Calculated properties

r2SCAN meta-GGA run on CeCuSbF in P4/nmm finished: energy of formation = -1.89 eV/atom